When beta-Ge₃N₄(0001) surface (6.2 Å thick film) is calculated with GGA-PBE, the electron affinity χ is 5.20 eV.

We ran GGA-PBE on Mo₂TiHfSi₄ (Pmm2) and found that its lattice constant a is 3.029 angstrom, its lattice constant b is 7.935 angstrom and its c-axis length is 5.233 angstrom.

When TaSbNbAsO10 (Amm2) is calculated with DFT-LDA, the harmonic mean of the directional hole effective masses is 1.721 m0.

When L12-ordered PtFe₃(111) surface (8.5 Å thick film) is calculated with WC (remark: doubtful: it includes the strain energy of another functional's geometry), the surface formation energy is 2.46 J/m2.